Calculated properties

Q: What does DFT (PBEsol) give for the (100) surface plane of SmCoSb2 in P4/nmm, no. 129 (6.4 Å thick)?
A: The work function is 3.6 eV.